PBE predicts that Cu₃Ni₃Sb₂ (P4̄m2) has a density of states within about 0.4 eV of the Fermi level of 0.535 states/eV per atom.